{"formula": "C6H13ClN2", "sg": "Cmc21", "xc": "r2SCAN+rVV10", "mean Bader basin volume (C) [Å³]": 7.8, "mean Bader basin volume (H) [Å³]": 5.6, "mean Bader basin volume (N) [Å³]": 10.4, "mean Bader basin volume (Cl) [Å³]": 33.4}